DFT results

1. polar orthorhombic (Pca21) ZrO2 with Si on 6.25% of the cation sites, clamped to the polar phase's (001) plane at +3% biaxial strain, in its own lowest orientation, one quasi-random Zr30Si2O64 cell: r²SCAN+rVV10 (remark: not checked against measurements; the best-oriented polar phase is strongly distorted) energy relative to the monoclinic film 55.8 meV per formula unit
2. polar orthorhombic (Pca21) HfO2 with Si on 6.25% of the cation sites, clamped to the polar phase's (001) plane at +2% biaxial strain, in its own lowest orientation, one quasi-random Hf30Si2O64 cell: DFT (LDA) (remark: not checked against measurements) energy relative to the monoclinic film 60.7 meV per formula unit
3. antipolar orthorhombic (Pbca) HfO2 with Al on 6.25% of the cation sites and compensating vacancies on 1.56% of the O sites, clamped to the polar phase's (001) plane at +3% biaxial strain, in its own lowest orientation, one quasi-random Hf30Al2O63 cell: DFT (LDA) (remark: not checked against measurements) energy relative to the monoclinic film 102.3 meV per formula unit
4. antipolar orthorhombic Pbca Hf0.5Zr0.5O2 with a silicon cation fraction of 6.25%, clamped to the polar phase's (111) plane at +2% biaxial strain, in its own lowest orientation, one quasi-random Hf15Zr15Si2O64 cell: DFT (r2SCAN) (remark: not checked against measurements) energy relative to the monoclinic film 53.0 meV per formula unit